Task: estimate the SevenNet-0 (machine-learned potential) result for GaIn2AlN4 [Cmmm].
Answer: ΔHf -0.07 eV/atom

Task: estimate the DFT (r2SCAN) result for Cd2AlAsN4 [Pmn21].
Answer: ΔHf -0.24 eV/atom

Task: estimate the r2SCAN+D3(BJ)-ATM result for ordered Zr0.5Ti2.5O [Imm2] (remark: doubtful: the cells may differ in a second way, such as a distortion that only some of them made, so their differences needn't come from the stated change).
Answer: ΔHf -1.55 eV/atom

Q: What does r2SCAN+D3(BJ)-ATM give for BaLu2O4 [Fd-3m]?
A: The ΔHf is -3.57 eV/atom.

Task: estimate the DFT (PBEsol) result for HfPdCuGe2 [I-4m2].
Answer: ΔHf -0.42 eV/atom

Task: estimate the DFT (PBEsol) result for Mo2Co3Cu [R-3m].
Answer: ΔHf 0.10 eV/atom

Q: What does DFT (PBEsol) give for In2BiSbSe4 [P2/m]?
A: The ΔHf is -0.34 eV/atom.

Task: estimate the DFT (LDA) result for PdInSn [P63mc].
Answer: ΔHf -0.30 eV/atom

Task: estimate the DFT (PBEsol) result for LiInO2 [R3m].
Answer: ΔHf -1.72 eV/atom

Q: What does rVV10 give for SiBiSe3 [P-31m]?
A: The ΔHf is -0.39 eV/atom.

Q: What does DFT (r2SCAN) give for NaScIn2Cl6 [R3]?
A: The ΔHf is -1.80 eV/atom.

Task: estimate the DFT (r2SCAN) result for SrCaPt2Ge6 [Amm2].
Answer: ΔHf -0.62 eV/atom

Q: What does optB86b-vdW give for MoNiGe [Imma] (remark: doubtful: it includes the strain energy of another functional's geometry)?
A: The ΔHf is -0.15 eV/atom.

Q: What does DFT (r2SCAN) give for Ta2RuAl3 [P63/mmc]?
A: The ΔHf is -0.50 eV/atom.

Task: estimate the hybrid DFT (HSE06) result for AgAl5 [Pmmm].
Answer: ΔHf 0.01 eV/atom

Task: estimate the optB86b-vdW result for Sr2PbSnO6 [P21/c] (remark: doubtful: it includes the strain energy of another functional's geometry).
Answer: ΔHf -2.24 eV/atom

Task: estimate the DFT (r2SCAN) result for LiBO2 [I-42d].
Answer: ΔHf -2.61 eV/atom
Measurements on LiBO2 (P21/c) find a formation enthalpy of -246.7 kcal/mol (298 K).

Task: estimate the DFT (r2SCAN) result for In6GaP4As3 [R3m].
Answer: ΔHf -0.38 eV/atom

Task: estimate the vdW-DF-cx result for SrPdH2 [R-3m].
Answer: ΔHf -0.55 eV/atom

Q: What does optB88-vdW give for Zr8AgAuIn2 [C2/m] (remark: doubtful: it includes the strain energy of another functional's geometry)?
A: The ΔHf is -0.24 eV/atom.

Task: estimate the r2SCAN+D3(BJ)-ATM+SOC result for Nb4CN2 [I-4m2].
Answer: ΔHf -0.99 eV/atom

Q: What does MS-PBEl give for Cs2NaAlH6 [Fm-3m]?
A: The ΔHf is -0.25 eV/atom.

Task: estimate the DFT (PBEsol) result for RhCu2 [P-3m1].
Answer: ΔHf 0.05 eV/atom

Task: estimate the DFT (PBEsol) result for Mn3Pd [Pm-3m].
Answer: ΔHf 0.14 eV/atom

Q: What does BEEF-vdW give for ordered In0.5Al0.5Bi [Pmmn]?
A: The ΔHf is 0.14 eV/atom.

Q: What does hybrid DFT (HSE06) give for BaSrBiSbO6 [R3]?
A: The ΔHf is -2.03 eV/atom.

Q: What does DFT (PBEsol) give for Ca3ZnO4 [Pm]?
A: The ΔHf is -2.54 eV/atom.

Task: estimate the DFT (PBEsol) result for MgHg4S3Te2 [I-4m2].
Answer: ΔHf -0.29 eV/atom

Task: estimate the DFT (LDA) result for Mo2CSi [Imm2].
Answer: ΔHf 0.00 eV/atom

Q: What does hybrid DFT (HSE06) give for MnCrAl [P4/nmm]?
A: The ΔHf is 0.79 eV/atom.

Q: What does DFT (PBEsol) give for NaMgBi [R-3m]?
A: The ΔHf is -0.36 eV/atom.

Task: estimate the DFT (LDA) result for InGaB3P5 [Cm] (remark: doubtful: it includes the strain energy of another functional's geometry).
Answer: ΔHf -0.15 eV/atom